Simulation summary

monoclinic Nb8Ni3Ru (C2/m); MACE-MPA-0 (machine-learned potential); G_VRH 47.45 GPa; polycrystalline Young's modulus (Hill) 131.7 GPa; ν_VRH 0.388; longitudinal sound velocity vl (polycrystalline) 5.416 km s⁻¹; S-wave velocity of the polycrystalline material 2.318 km s⁻¹; elastic-constant Debye temperature TD 309.6 K
TaPtSi (F-43m); r2SCAN; average volume per atom 17.8 A^3/atom
rhombohedral Mg2Al3GaO8 (R-3m); SevenNet-0 (machine-learned potential); E_f -2.80 eV atom⁻¹
tetragonal AgCo3Al4 (P4/mmm); r2SCAN+rVV10; electronic DOS in a window of about ±0.2 eV centered on the Fermi energy 0.445 states/eV per atom
cubic Ca6AlGaO2 (Fm-3m); PET-OMat-S (machine-learned potential); B0 51 GPa
tetragonal MoCo4Al5 (P4/mmm), (100) biaxial strain, ε = -3%; r2SCAN (remark: doubtful: the average over energy may be far from the value at the Fermi level itself, and can even change the other way); electronic DOS in a window of about ±0.2 eV centered on the Fermi energy 0.549 states/eV per atom
Ag3HfF7 (Cm); M06; calculated lowest direct bandgap 4.076 eV
trigonal YLuAl2O6 (P-3m1), -1% uniaxial strain parallel to [1-100]; PBEsol; harmonic mean of the directional hole effective masses 1.226 m_0; E_strain 0.718 meV/atom; uniaxial stress (+ tensile, − compressive) -1.833 GPa
monoclinic PtPdGeSi (Pm); WC; electronic DOS in a window of about ±0.2 eV centered on the Fermi energy 0.262 states/eV per atom
cubic ScCu7O12 (Im-3); MACE-MPA-0 (machine-learned potential); softest optical mode frequency at q = 0 (negative if unstable) -97.86 1/cm
tetragonal Mo2N (P42/mnm), keeping the V2N lattice; HSE06; calculated bandgap energy 0.00 eV [experiment: unstrained Mo2N (phase not stated): band gap 0 eV (a metal, no gap)]
tetragonal VSe2 (P42/mnm); PBEsol; electronic DOS in a window of about ±0.2 eV centered on the Fermi energy 0.862 states/eV per atom; near-EF spin polarization 16.67 %; largest single-site spin moment (m_max) 0.257 Bohr magnetons
Nb4W2CoNi (R-3m), +1% biaxial strain in the (0001) plane; r2SCAN+rVV10; magnetization M 0.34 μB/atom
monoclinic Fe3Ni (P2/m); PBEsol+SOC; electronic DOS in a window of about ±0.2 eV centered on the Fermi energy 1.016 states/eV per atom; largest single-site spin moment (m_max) 2.452 Bohr magnetons; maximum absolute local orbital moment 0.049 Bohr magnetons
tetragonal TaZn3 (I4/mmm); MACE-MPA-0 (machine-learned potential); elastic tensor component C44 78.35 GPa; ν_VRH 0.296; longitudinal sound velocity vl (polycrystalline) 4.769 km s⁻¹; S-wave velocity of the polycrystalline material 2.567 km s⁻¹; elastic-constant Debye temperature TD 343.3 K
orthorhombic LaIrGe2 (Cmcm); PET-OMat-S (machine-learned potential); average volume per atom 21.3 A^3/atom